Calculated properties

WC gives B2 GaCo(110) [No. 221] (film thickness 4.1 Å) (remark: doubtful: it includes the strain energy of another functional's geometry) a surface energy of 2.06 J/m².

LDA predicts that a neutral H interstitial in Co2NiSi6 [C2/m] (36-atom cell) has a density of states within about 0.4 eV of the Fermi level of 0.222 states/eV per atom.

SevenNet-l3i5+D3(BJ) (machine-learned potential) gives a neutral phosphorus monovacancy in In4N3P [No. 215] (32-site supercell, all Δμ = 0 relative to the elemental phases) a formation energy of 1.35 eV.

PBE+D3(BJ) predicts that a two-dimensional structure of Bi2Sb2Se3Te3 [No. 8] (2 monolayers) has a hole mass (harmonic mean over directions) of 0.318 m_e.

r²SCAN gives WMo [No. 12] a density of states within about 0.2 eV of the Fermi level of 0.465 states/eV per atom.

AM05 gives Cd4MgZnSe2Te4 [No. 156] a mean electron effective mass of 0.08 electron masses.

PBE+D3(BJ) predicts that a two-dimensional structure of CuSnO2 [No. 99] (1-layer) has a mean distance to the nearest neighbour of 2.024 Å, a height between the outermost atoms of 1.560 Å and a lattice constant a of 3.825 Å.

PBE gives CdCoC2O6 [No. 148] a net magnetic moment of 0.30 μB per atom.